Computed values

HSE predicts that the (11-20) surface plane of SrLaAsS (#160) (t_film = 4.3 Å) has a valence band maximum below the vacuum level of 4.20 eV.

HSE gives the (100) surface plane of CdHg4S2Se3 (#44) (t_film = 8.5 Å) a theoretical minimum direct band gap of 1.500 eV.

vdW-DF-cx gives a neutral Mn-on-Nb antisite (site 4 of 5) in Nb14WMn (P4/mmm) (32-atom cell) a N(E) within ~0.4 eV of EF of 1.177 states/eV per atom.

PBEsol+DMFT gives ScNiZnAl (Imm2) a maximum dynamically screened moment of a d shell in the paramagnetic state of 0.069 μ_B, a largest instantaneous d-electron local moment of 0.978 μ_B and a quasiparticle mass enhancement of 1.148.

HSE predicts that the (100) surface plane of Zr5Cu2Al (#139) (t_film = 4.3 Å) has a N(E) within ~0.2 eV of EF of 0.882 states/eV per atom.

GGA-PBEsol gives a (110) thin film of CoPt5 (approx. thickness: 8 Å, orientation: {100} (parent cubic basis), substitution: Fe for outermost Co) a magnetization M of 0.56 μ_B/atom.

MS-PBEl gives Ge3SSeTe (#1) a theoretical largest gap near EF of 0.355 eV and a theoretical energy of the lowest unoccupied state relative to the highest occupied state of 0.355 eV.

HSE gives Zr_{Ca} in ordered Ba0.5Sr0.25Ca0.25 (#8) (site fraction 1/9) (remark: doubtful: a missing or small moment may come from starting with too little spin, or none) a N(E) within ~0.4 eV of EF of 1.249 states/eV per atom.

HSE predicts that neutral V_{Zn} (site 1 of 2) in Cs2Zn3S4 (#72) (36-atom supercell) has a theoretical largest gap near EF of 3.206 eV, a theoretical energy of the lowest unoccupied state relative to the highest occupied state of 0.458 eV, a net μ_spin per cell of 2 μ_B and a maximum spin magnetic moment on a single atom of 0.324 μ_B.

r²SCAN+SOC predicts that a neutral Au interstitial in Au5Ag7 (Pmm2) (36-atom cell) (remark: doubtful) has a N(E) within ~0.4 eV of EF of 0.249 states/eV per atom.

PET-MAD-S 1.6+D3(BJ) (machine-learned potential) predicts that ecandrewsite (zinc metatitanate) has an elastic stiffness c44 of 45.33 GPa, a Poisson's ratio (Voigt–Reuss–Hill average) of 0.346, a longitudinal sound velocity vl (polycrystalline) of 7.189 km s⁻¹, an isotropic aggregate VS of 3.486 km s⁻¹ and a Debye temperature derived from elastic moduli of 538.0 K.

HSE gives W substituting for Mo in TiTaMoRu (F-43m) (1 in 8) a N(E) within ~0.4 eV of EF of 0.592 states/eV per atom.

r²SCAN predicts that the (11-20) surface plane of NiCuSb2 (#164) (t_film = 4.0 Å) has a N(E) within ~0.2 eV of EF of 0.503 states/eV per atom.

HSE predicts that FeBiO4 (#65) has a N(E) within ~0.4 eV of EF of 0.011 states/eV per atom and a maximum spin magnetic moment on a single atom of 4.206 μ_B.

HSE predicts that the (010) surface of Cd5S2SeTe2 (Cm) (8.7 Å film) has a mean NN distance of 2.569 Å, a slab thickness d between the centres of the outermost atoms of 7.353 Å and a shortest interatomic distance of 2.472 Å.

GGA-PBEsol predicts that Si_{Ga} in Ti5Ga2C3 (#166) (site fraction 1/8) has a N(E) within ~0.4 eV of EF of 0.322 states/eV per atom.

HSE gives neutral V_{Ca} in a sheet of CaPS3 (40-atom supercell) (remark: doubtful) an EA of 7.01 eV.

r²SCAN+SOC predicts that the (101) surface of ScTi4Rh5 (P4/mmm) (11.7 Å film) has a N(E) within ~0.2 eV of EF of 0.742 states/eV per atom.

r²SCAN+SOC predicts that neutral P_{i} in NiHfP2 (#129) (32-atom supercell) (remark: doubtful: the average over energy may be far from the value at the Fermi level itself, and can even change the other way) has a N(E) within ~0.4 eV of EF of 0.375 states/eV per atom.

EAM (force field) predicts that TaPt (#51) has a lowest optical-branch frequency at the BZ center (negative for an imaginary mode) of -69.54 cm-1.

LDA predicts that MgNb2C (Cm) (remark: doubtful: the average over energy may be far from the value at the Fermi level itself, and can even change the other way) has a N(E) within ~0.4 eV of EF of 0.635 states/eV per atom.

HSE gives the (100) surface plane of TaPd3 (#59) (t_film = 11.3 Å) an electron work function of 4.72 eV.

r²SCAN gives Rb3K2CuP2 (R-3m) (remark: doubtful) a hole effective mass mh* harmonically averaged over directions of 1.576 m0.

PET-OMAD-S (machine-learned potential) predicts that Ag3SiTe4 (Pmn21) has a GH of 9.79 GPa, a Hill Young's modulus EH of 27.45 GPa, a Poisson's ratio (Voigt–Reuss–Hill average) of 0.402, a longitudinal sound velocity vl (polycrystalline) of 3.144 km s⁻¹, an isotropic aggregate VS of 1.271 km s⁻¹ and a Debye temperature derived from elastic moduli of 138.6 K.

GGA-PBEsol gives Ti3Ru2 (#123) an elastic stiffness c33 of 310.4 GPa, an elastic stiffness c44 of 88.33 GPa, a Poisson's ratio (Voigt–Reuss–Hill average) of 0.285, a longitudinal sound velocity vl (polycrystalline) of 6.440 km s⁻¹, an isotropic aggregate VS of 3.531 km s⁻¹ and a Debye temperature derived from elastic moduli of 479.8 K.

r²SCAN predicts that As substituting for P in ZnFePO5 (P-1) (1 in 4) has a net μ_spin per cell of 0.000 μ_B and a maximum spin magnetic moment on a single atom of 3.944 μ_B.

r²SCAN gives a neutral Ru-on-P antisite (9-fold site) in YRu6P4 (P-6m2) (33-atom cell) (remark: doubtful: the average over energy may be far from the value at the Fermi level itself, and can even change the other way) a N(E) within ~0.4 eV of EF of 0.402 states/eV per atom.

HSE predicts that the (101) surface of K2OsO2Cl4 (I4/mmm) (16.3 Å film) has a mean NN distance of 2.286 Å, a slab thickness d between the centres of the outermost atoms of 14.19 Å and a shortest interatomic distance of 1.720 Å.

r²SCAN+SOC gives Sc5PtNi4 (#123) a N(E) within ~0.4 eV of EF of 0.630 states/eV per atom.

LAK gives Cs2CaI4 (#139) a theoretical VBM–CBM gap of 4.14 eV.

GGA-PBEsol gives a (010) thin film of BaZnP (thickness: approx. 12 Å, indexing: ordered cell, substitution: Hg for outermost Zn) a mean NN distance of 2.647 Å, a geometric thickness (center to center of the outermost atoms) of 12.88 Å and a nearest-neighbor distance between a substituted site and the rest of the film of 3.313 Å.

MACE-MPA-0 (machine-learned potential) gives the (10-10) surface plane of YbCuBi (#186) (t_film = 7.9 Å) an E_surf of 0.84 J/m2.